Calculated properties

r2SCAN on r2SCAN+rVV10 geometries predicts that a surface Si atom (bonded to 3 Si, and to O of the adsorbate; 0.3 Å below the adsorbate-free surface's top heavy atom) beside reacted WOCl4 (split into Cl2OW (on Si) and 2 × Cl (on Si)) on clean Si(100)-p(2×2) with buckled dimers (surface concentration Γ = 0.85 nm⁻²) (remark: other products may be lower) has a Bader charge of Si (ground state) of 0.54 e and a Bader charge of Si (with the core hole, counting its charge) of -0.21 e.
r2SCAN on r2SCAN+rVV10 geometries predicts that a surface Si atom (bonded to 3 O, and to N of the adsorbate; 1.0 Å below the adsorbate-free surface's top heavy atom) beside reacted NH (turned into H2NO (with OH from the slab, on Si)) on α-quartz SiO2(0001) with 9.7 geminal silanols per nm² (coverage 0.70 per nm²) (remark: other products may be lower) has a Bader charge of Si (ground state) of 3.19 e and a Bader charge of Si (with the core hole, counting its charge) of 3.38 e.